Calculated properties

Ir(100) with adsorbed BH₂OC(CF₃)(CHC(CF₃)(O)) was studied in rev-vdW-DF2 (remark: a lower, chelated state may have been missed; some starts fell apart, so it may be short-lived), where its shortest B–Ir bond length between adsorbate and surface equals 2.18 Å, its shortest H–Ir bond length between adsorbate and surface equals 1.73 Å, its shortest O–Ir bond length between adsorbate and surface equals 2.18 Å, its shortest C–Ir bond length between adsorbate and surface equals 2.10 Å, its longest boron-hydrogen bond length in the adsorbate equals 1.45 Å and its d(B–O) in the adsorbate equals 1.48 Å.